First-principles data

compound, space group, system, functional, result
WInO4, No. 65, "(010)-oriented surface, 14.1 Å thick", hybrid DFT (HSE06), calculated bandgap 0.0 eV
Ta3Cr, No. 123, -, hybrid DFT (HSE06), C33 285.6 GPa; C44 31.48 GPa; isotropic Poisson ratio (VRH) 0.387; polycrystalline longitudinal elastic wave velocity v_l 4.338 km s⁻¹; S-wave velocity of the polycrystalline material 1.864 km s⁻¹; Θ_D (elastic) 246.4 K
MgNbRuNi, No. 216, -, BEEF-vdW, average volume per atom 15 Å3/atom
SrCaGe, No. 189, -, PET-MAD-S 1.6 (machine-learned potential), C44 30.62 GPa; isotropic Poisson ratio (VRH) 0.216; polycrystalline longitudinal elastic wave velocity v_l 4.288 km s⁻¹; S-wave velocity of the polycrystalline material 2.581 km s⁻¹; Θ_D (elastic) 272.0 K